Calculated properties

Task: estimate the r2SCAN result for an O atom (bonded to 2 In and 1 Zn; 3.80 Å from the defect) at an O vacancy holding one H (charge +1; as H on metal; the missing O was bonded to 3 In and 1 Zn; nearest metals Zn at 1.7 Å, In at 2.2 Å, In at 2.5 Å, In at 2.6 Å and In at 3.4 Å) in amorphous In-Ga-Zn oxide (In:Ga:Zn = 3:1:2) (remark: not checked against measurements; a learned potential made the glass; includes a lasting rearrangement of the glass; without the cell's charged background, about 0.2 eV higher per unit of positive charge; with the core hole its sign may differ).
Answer: initial-state oxygen 1s core-electron binding energy minus its mean value in the film without defects 0.36 eV and initial-state O 1s core-level binding energy shift relative to the same atom in the defect-free structure 0.10 eV

Q: What does transition-state theory on r2SCAN+rVV10 give for the reaction Si-CH3 + H2 → Si-H + CH4 of one molecule with one Si-CH3 bond in amorphous porous organosilicate (SiCOH) with a 2:3 molar ratio of methyl groups to silicon (Si₂₇C₁₈O₄₅H₅₄ structural model) (at one 1.83 Å bond picked as typical, with the attacked Si bonded to 3 O and 1 C, and the leaving C to 3 H and 1 Si at angles of 110°, 110° and 112° to the bond) (remark: not checked against measurements; the glass is a bond-switching model; other bonds change too; no tunnelling or back reaction)?
A: The base-10 logarithm of the ZPE-inclusive rate prefactor in s⁻¹ at 25 °C is 9.0, the log₁₀ k (k in s⁻¹, from the reactant complex, 400 °C) is -13.6, the log₁₀ of the pseudo-first-order rate constant per bond in s⁻¹, in equilibrium with gas at 1 bar and 400 °C is -16.1, the base-10 logarithm of the ZPE-inclusive rate prefactor in s⁻¹ at 400 °C is 9.1, the log₁₀ k (k in s⁻¹, from the reactant complex, 900 °C) is -4.1 and the log₁₀ of the pseudo-first-order rate constant per bond in s⁻¹, in equilibrium with gas at 1 bar and 900 °C is -6.4.

Task: estimate the transition-state theory on rev-vdW-DF2 result for an individual In adatom on monolayer graphene (remark: the same calculation in r2SCAN+rVV10 missed its lab check on barriers; the prefactor is assumed, and may be tenfold off; only a scale, as the barrier is under 3 kT).
Answer: k_hop per path along the easiest direction (T = 25 °C) 6.3e+11 s⁻¹, k_hop per path along the easiest direction (T = 100 °C) 1.2e+12 s⁻¹, k_hop per path along the easiest direction (T = 250 °C) 2.9e+12 s⁻¹ and k_hop per path along the easiest direction (T = 400 °C) 5.1e+12 s⁻¹

Task: estimate the PBEsol result for Yb-doped wurtzite AlN with Yb on 25% of cation sites (stress-free, one quasi-random Al36Yb12N48 cell) (remark: the same calculation in r2SCAN+rVV10 missed its lab check).
Answer: thickness-extensional coupling factor squared, k_t² 14.5 %

Task: estimate the DLPNO-CCSD(T)/CBS//B3LYP-D4 plus ωB97M-V/SMD solvation with no outer waters result for the ligand-exchange equilibrium [SiO(OH)₃]⁻ + C₇H₆O₃ ⇌ [Si(C₇H₄O₃)(OH)₃]⁻ + H₂O in water (ligand, in any protonation state: salicylate) (remark: not checked against measurements, and ωB97M-V/SMD's mean absolute error on binding constants is 8.1 log units).
Answer: decadic logarithm of Keq at 25 °C 5.6

Task: estimate the r2SCAN+rVV10 result for wurtzite Al0.75Sc0.25N with Ga on 16.7% of the cation sites ((0001) film at +1% biaxial strain, one quasi-random Al28Sc12Ga8N48 cell, single domain) (remark: not checked against measurements).
Answer: stiffness tensor element c11 314 GPa, stiffness tensor element c12 138 GPa, stiffness tensor element c13 124 GPa, stiffness tensor element c33 237 GPa and stiffness tensor element c44 105 GPa

Q: What does ωB97M-V//ωB97X-D3(BJ) give for electron-impact polar dissociation of Zn(CF₃) gas to CF₃⁻ + Zn⁺ (remark: not checked against measurements)?
A: The thermochemical reaction threshold ΔE(0 K) is 8.33 eV.

Task: estimate the PBEsol ΔSCF on r2SCAN+rVV10 geometries result for a surface Co atom (bonded to 9 Co, and to S of the adsorbate; level with the adsorbate-free surface's top heavy atom) beside reacted thiophene (rearranged) on uncovered (0001) face of cobalt (coverage 1.19 per nm²) (remark: its lab check passed, but had no case like this; its calibration, in a metal, may not carry over; other products may be lower; about the mean of a spin-split line).
Answer: Fermi-referenced Co 2p3/2 XPS binding energy calibrated to a single measured peak 778.29 eV

Q: What does r2SCAN ΔSCF on r2SCAN+rVV10 geometries give for a C atom (in C4H10AlO; bonded to 3 H and Al) of reacted AlMe2(OiPr) (split into C4H10AlClO (with Cl from the slab, with no bond to the surface) and CH3 (on Si)) on Cl-terminated Si(100)-(2×1) (one Cl per dimer atom) (coverage 0.85 per nm²) (remark: its lab check passed, but had no case like this; other products may be lower)?
A: The C 1s XPS peak position on a binding-energy scale zeroed at the adsorbate-free surface's vacuum level and calibrated with one measured line is 288.99 eV.

Task: estimate the r2SCAN result for interstitial Ta in ceria (CeO2) (Fm-3m) (remark: this charge state isn't settled).
Answer: nearest-neighbour distance dNN of Ta (neighbour: O), charge +5 1.93 angstrom and nearest-neighbour distance dNN of Ta (neighbour: O), charge +3 2.17 angstrom

Q: What does HSE06 give for a single oxygen vacancy near the interface between (100)-oriented orthorhombic Hf₀.₅Zr₀.₅O₂ and the amorphous SiO₂ beneath it (0.3 Å into the orthorhombic Hf0.5Zr0.5O2 from interface 2, at a site bonded to 1 Hf + 1 Si + 1 Zr) (remark: one site in one model; the defect moves or rebonds away from this site; this method missed its lab check)?
A: The (+2/0) charge transition level above the VBM of orthorhombic Hf₀.₅Zr₀.₅O₂ is 3.84 eV, the transition level below conduction band of orthorhombic Hf0.5Zr0.5O2 (+2/0) is 1.73 eV, the +2/0 trap level above the valence band edge of amorphous SiO₂ is 4.29 eV and the depth of the (+2/0) defect level below the conduction band edge of amorphous SiO₂ is 3.18 eV.

Task: estimate the DLPNO-CCSD(T)/CBS//B3LYP-D4 plus ωB97M-V/SMD solvation result for the aqueous B(OH)₂-NHSiH₃ + F⁻ reaction (B–N cleavage, SiBN cluster model) (3 further explicit waters, etchant at 1 mol/L, associative path) (remark: this method missed its lab check; the change with temperature is unreliable).
Answer: log10 of the per-bond transition state theory rate in s⁻¹ at 80 °C in 1 M etchant -0.5

Task: estimate the r2SCAN+rVV10 result for polar orthorhombic (Pca21) ZrO2 with Mo on 12.5% of the cation sites and compensating vacancies on 6.25% of the cation sites (stress-free, one quasi-random Zr26Mo4O64 cell, uniform polarization reversal through the tetragonal structure) (remark: not checked against measurements; the tetragonal structure is distorted).
Answer: ΔEsw (switching barrier) 95.3 meV per formula unit, E_reversed − E_initial (dopants fixed in place) 56.5 meV per formula unit and spontaneous polarization Ps (half the switched charge along c) 41.2 μC/cm²

Task: estimate the optB88-vdW//rev-vdW-DF2 result for an atomic H adlayer on Si-terminated HfSi(210) (b < c < a) (1.07 nm² cell) (remark: not checked against measurements; lies above a mixture of thinner and denser layers in rev-vdW-DF2).
Answer: E_f per adsorbate at 9.4 nm⁻² (average, referenced to H₂(g)) -0.14 eV

Task: estimate the r2SCAN result for B-substituted SiGe (F-43m, 1.56% B occupancy on the Si site, 3.7×10²⁰ cm⁻³) (ordered alloy, periodic array of neutral dopants, at the undoped r2SCAN lattice, no spin-orbit coupling) (remark: not checked against measurements).
Answer: calculated band gap Eg of the undoped host 0.774 eV

Q: What does harmonic transition-state theory on rev-vdW-DF2 give for CH₃CH(CH₃)O ligand loss from Al(CH₃CH(CH₃)O)I* to give AlI* and CH₃CH(CH₃)O* on the Al-terminated (110) surface of Al₃Ti (remark: this method missed its lab check on barriers; the saddle has no imaginary mode on a rigid slab)?
A: The log10 of the rate constant of the forward reaction in s⁻¹ at 200 °C is 4.2, the log10 of the rate constant of the forward reaction in s⁻¹ at 300 °C is 5.7, the log10 of the rate constant of the forward reaction in s⁻¹ at 400 °C is 6.7 and the common logarithm of the rate constant of the back reaction in s⁻¹ per site, at 300 °C and unit coverages is 10.0.

Task: estimate the binary-encounter-Bethe (BEB) theory on Hartree-Fock orbitals with an ωB97M-V threshold result for gaseous N2O (name: nitrous oxide) (remark: not checked against measurements).
Answer: E(σ_max) for electron-impact ionization 101 eV

Task: estimate the HSE06 on r2SCAN geometries result for an O atom (bonded to 1 In and 3 Ga at 1.92 to 2.19 Å) in melt-quenched amorphous InGaZnO₄ (quench rate 270 K/ps) (defect-free, quenched sample 4) (remark: such values missed their lab check; a learned potential made the glass).
Answer: ¹⁷O NMR quadrupolar coupling parameter C_Q -1.39 MHz

Q: What does r2SCAN with semicore states give for an In atom (bonded to 6 O at 2.06 to 2.51 Å) in amorphous indium-zinc oxide (2:1 In:Zn) (defect-free, quenched sample 1) (remark: such values missed their lab check, which had only other elements; a learned potential made the glass; the sign means little, as η is near 1)?
A: The C_Q (e²qQ/h) of ¹¹⁵In is 211 MHz.

Q: What does r2SCAN+rVV10 give for Si₃N₄(101̄0) (β phase, clean starting surface, 2.3 replacements nm⁻², each 2 N by 3 O) (1.32 nm² cell) (remark: a rebuilt layer, which a real surface needn't reach; from a provisional projection)?
A: The average ICOHP of the O-Si bonds for added O coordinated to 2 Si is -8.27 eV and the mean O-Si bond order (ICOBI) for added O bonded to 2 Si is 0.73.

Task: estimate the LDA on r2SCAN+rVV10 geometries result for a Pca2_1 HfO₂ (111) slab in vacuum (5 cation layers) (polar axis c, at -3% biaxial strain, bare, faces named by its polarization as cut) (remark: not checked against measurements).
Answer: excess energy of the equally strained parent bulk over the zero-strain bulk monoclinic polymorph (P21/c) 91.7 meV per cation

Q: What does PBEsol give for Mnᵢ in HfZrO₄ (Pc) (an ordered alloy, in the lowest form on its migration path) (remark: a rival form or path lies close; not checked against measurements)?
A: The relaxation volume in charge state 0 is 9.4 Å3.

Q: What does r2SCAN + spin-orbit coupling + Boltzmann transport with a constant relaxation time give for CaAuCd (Pnma) (r2SCAN structure, axes b < a < c) (remark: the same calculation in r2SCAN missed its lab check on Hall coefficients for a constant mean free path; a component's sign depends on the scattering that is assumed)?
A: The ordinary Hall coefficient R0 at 295 K in a weak field parallel to a (negative for electron-like carriers) is 4.69 ×10⁻¹⁰ m³/C, the initial slope dρ_H/dB of the ordinary Hall resistivity for B ∥ b at 295 K (negative if electron-like) is -2.91 ×10⁻¹⁰ m³/C, the ordinary Hall coefficient R0 in the low-field limit (T = 295 K, H ∥ c, negative for electrons) is 1.70 ×10⁻¹⁰ m³/C and the 295 K ordinary Hall coeff. (low field, avg. over directions, − for electrons, + for holes) is 1.16 ×10⁻¹⁰ m³/C.

Q: What does optB88-vdW//rev-vdW-DF2 give for SiHOC(CH₃)(CHC(CH₃)(O))* → SiOC(CH₃)(CHC(CH₃)(O))* + H* on Mo(321) (remark: the same calculation in rev-vdW-DF2 missed its lab check)?
A: The activation energy from the adsorbed reactant is 0.05 eV.

Task: estimate the transition-state theory on rev-vdW-DF2//r2SCAN+rVV10 result for the reaction O-H* + Hf(NMe2)4 → O-Hf(NMe2)3* + HNMe2 (Hf(NMe2)4 = tetrakis(dimethylamido)hafnium) at a full inhibitor layer of bis(dimethylamino)dimethylsilane (bound by SiMe2(NMe2)2 + H* → SiC4H12N* + C2H7N; 2.0 per nm²), less one molecule per cell, on amorphous TiO₂ with 4.1 OH/nm² (1.46 nm² cell, gas at 10 Pa) (remark: not checked against measurements; an unconfirmed saddle; one patch of a glass that a learned potential made; with estimated vibrations).
Answer: Arrhenius activation energy for reaction from the adsorbed state (250 °C) 0.73 eV, base-10 logarithm of the unimolecular rate constant from the adsorbed state in s⁻¹ at 250 °C 6.1, log10 of the back-reaction rate constant in s⁻¹ at 250 °C 6.3 and log10 of the reactive uptake coefficient at 250 °C -2.3

Q: What does PBEsol + transition-state theory with r2SCAN vibrations give for the Si adatom on the Si-terminated (011) surface of MnP-type IrSi (ideal cut, lowest-energy termination) (remark: the same calculation in r2SCAN missed its lab check on pure metals' adatoms; the perfect crystal would probably distort at 0 K; the crystal distorts easily, so it may depend on the cell)?
A: The log10[Dd (cm²/s)] across [100] at T = 300 °C is -7.6.

Task: estimate the r2SCAN+rVV10 result for pyridine adsorbed on hydroxylated wurtzite ZnO(10-10), with 3.0 terminal OH, 3.0 bridging OH and 3.0 H2O per nm² (coverage 0.75 per nm², intact).
Answer: closest H···N hydrogen-bonding contact, surface O-H as donor 1.94 angstrom

Task: estimate the PBEsol result for the band of the antisymmetric Hf-Cl stretch of Cl bonded to Hf (mixed with the skeletal bend at In bonded to six O; antisymmetric In-O stretch of OH bonded to three In; the lower in wavenumber of 2 such; one mode per cell) at the reacting site after the step O-H* + HfCl4 → O-HfCl3* + HCl on hydroxylated bixbyite In2O3(111), with 3.4 bridging OH per nm² (1.8 nm² cell) (remark: the product may have lower forms).
Answer: mean bond distance of the stretching bonds 2.427 angstrom

Q: What does PBEsol give for interstitial H at the (103)[010] symmetric tilt grain boundary in C11b MoSi2 (one solute atom per 0.99 nm²) (remark: not checked against measurements)?
A: The energy of the solute at its most stable segregation site minus that at an interstitial site in bulk MoSi₂ is -0.01 eV.

Q: What does DD-r2SCAN give for As_{O} in β-Ga₂O₃ (on the O site with 3 Ga neighbours at a mean 1.91 Å, net spin 1 μB at charge 0 and 0 μB at charge -1) (remark: one charge is never the lowest (negative U))?
A: The (0/-) thermodynamic transition level above the valence band edge is 3.68 eV and the (0/-) thermodynamic transition level below the conduction band edge is 1.86 eV.

Task: estimate the optB88-vdW on rev-vdW-DF2 geometries result for an ordered monolayer of the carboxylic acid C12H24O2 (R-COOH → RCOO* + H*, R = undecyl, H* on a surface anion) on bare Cu2O(111) (4.84 molecules per nm², 3 per cell) (remark: this kind of calculation missed its lab check; such changes were mostly too negative; a non-stoichiometric surface may be more stable; not every molecule is bonded to the surface; protons moved, so the layer isn't quite the equation's product; includes a rearrangement of the surface).
Answer: work function shift ΔΦ on coating (vacuum-level step, excluding band bending) -1.46 eV

Q: What does r2SCAN with semicore states give for an In atom (bonded to 5 O at 2.04 to 2.32 Å) in amorphous indium-gallium oxide (1:1 In:Ga) (defect-free, quenched sample 2) (remark: such values missed their lab check, which had only other elements; a learned potential made the glass; the sign means little, as η is near 1)?
A: The C_Q (e²qQ/h) of ¹¹⁵In is -275 MHz.